Computed values

Crystal & Symmetry & Case & Theory & Mean electron effective mass [electron masses] \\
\hline
monoclinic Sr$_5$N$_2$Se$_2$ & C2/m & 2 GPa & LDA & 0.22 \\